Computed values

PBEsol on rescaled r²SCAN geometries gives an interstitial F atom in nickel monoaluminide (Pm-3m) (F<sub>2</sub> partial pressure of 1 bar, provided no compound precipitates) (remark: not checked against measurements) a base-10 logarithm of the solid solubility of fluorine at 100 °C in atoms per matrix atom of -7.1, a base-10 logarithm of the solid solubility of fluorine at 400 °C in atoms per matrix atom of -5.5 and a base-10 logarithm of the solid solubility of fluorine at 800 °C in atoms per matrix atom of -4.7.
PBE0-D3(BJ)//ωB97X-D3(BJ) gives the gas-phase dissociative ionization e⁻ + Al(EtCp)Me → AlMe + EtCp⁺ + 2 e⁻ (remark: not checked against measurements; a ground state's spin is unsure) a thermochemical onset at 0 K of 9.90 eV.
RPBE//r²SCAN+rVV10 gives the reaction Hf(NEtMe)4 → Hf(NEtMe)3* + NEtMe* (dissociative adsorption) on bare β-Si<sub>3</sub>N<sub>4</sub>(0001) surface (A = 1.50 nm² per surface cell) (remark: not checked against measurements) an adsorption energy before reaction (negative if bound) of -2.09 eV and a best-site reaction energy, separated reactants to product (best of the sites found) of -2.29 eV.
r²SCAN gives an O atom (bonded to 4 Ga; 2.98 Å from the defect) at an O vacancy holding one H (charge -1; as H on metal; the missing O was bonded to 2 Ga and 1 Zn; nearest metals Ga at 1.2 Å, Ga at 1.8 Å, Zn at 2.5 Å, Ga at 3.3 Å and Ga at 3.3 Å) in amorphous Ga-Zn-O with Ga:Zn = 5:1 (remark: such values missed their lab check; a learned potential made the glass; metals trap two of the electrons, and in HSE06 such forms are almost never as stable as charge +1) a ¹⁷O quadrupolar coupling constant C_Q of 2.14 MHz and an asymmetry parameter of the nuclear quadrupole interaction of 0.20.